Simulation summary

When the Ca-Pd-Pt-In compound CaPdPtIn$_{5}$ [Imm2] is calculated with r2SCAN meta-GGA, the elastic constant (C44) is 32.0 GPa, the elastic constant (C55) is 23.9 GPa and the elastic constant (C66) is 33.0 GPa. When the strontium magnesium silicide SrMg$_{2}$Si [P4/nmm] is calculated with r2SCAN meta-GGA (remark: elastically unstable), the elastic constant (C11) is 82.7 GPa, the elastic constant (C12) is 15.9 GPa, the elastic constant (C13) is 18.9 GPa, the elastic constant (C33) is 87.6 GPa, the elastic constant (C44) is -2.4 GPa and the elastic constant (C66) is 32.6 GPa. We ran r2SCAN meta-GGA on the lanthanum iridium fluoride LaIrF$_{7}$ [P2$_{1}$/c] and found that its elastic constant (C11) is 78.8 GPa, its elastic constant (C12) is 23.4 GPa, its elastic constant (C13) is 38.5 GPa, its elastic constant (C22) is 40.0 GPa, its elastic constant (C23) is 32.6 GPa and its elastic constant (C33) is 71.5 GPa. When Ni2PdGa3 [P4/mmm] is calculated with r2SCAN meta-GGA, the elastic constant (C11) is 205 GPa, the elastic constant (C12) is 151 GPa, the elastic constant (C13) is 161 GPa, the elastic constant (C33) is 189 GPa, the elastic constant (C44) is 77.5 GPa and the elastic constant (C66) is 76.0 GPa.